Calculated properties

amorphous InGaZnO4 generated with a cooling rate of 3 K/ps, Ga atom (bonded to 4 O; 3.76 Å from the defect) at an O vacancy (charge 0; the missing O was bonded to 2 In, 1 Ga and 1 Zn; nearest metals Zn at 1.5 Å, In at 1.9 Å, Ga at 2.1 Å, In at 3.0 Å and Ga at 3.6 Å) | LAK on r²SCAN geometries (remark: such values missed their lab check; a learned potential made the glass; includes a lasting rearrangement of the glass; the sign means little, as η is near 1) | ⁷¹Ga quadrupole coupling C_Q (eQV_zz/h) -12.1 MHz
amorphous Ga2O3, Ga atom (bonded to 4 O; 3.78 Å from the defect) at interstitial H (charge -1; as a hydroxyl; nearest metals Ga at 2.5 Å, Ga at 2.6 Å, Ga at 2.6 Å, Ga at 2.7 Å and Ga at 3.0 Å) | HSE06 on r²SCAN geometries (remark: such values missed their lab check; a learned potential made the glass; metals trap two of the electrons, and in HSE06 such forms are almost never as stable as charge +1) | ⁷¹Ga quadrupole coupling C_Q (eQV_zz/h) -10.7 MHz
amorphous 1:3:2 indium-gallium-zinc oxide, Ga atom (bonded to 4 O; 3.96 Å from the defect) at an O vacancy holding one H (charge -1; as H on metal; the missing O was bonded to 1 In, 1 Ga and 2 Zn; nearest metals Ga at 1.5 Å, Zn at 1.9 Å, Zn at 2.6 Å, In at 2.7 Å and Ga at 3.6 Å) | HSE06 on r²SCAN geometries (remark: such values missed their lab check; a learned potential made the glass; it may ionize in a larger cell; metals trap two of the electrons, and in HSE06 such forms are almost never as stable as charge +1; the sign means little, as η is near 1) | ⁷¹Ga quadrupole coupling C_Q (eQV_zz/h) 11.4 MHz